Computed values

Task: estimate the LDA result for Ge$_2$HfSiO$_8$ (space group Pmmm) (on the lattice of Ge2TiSiO8).
Answer: hole mass (harmonic mean over directions) 1.631 m_e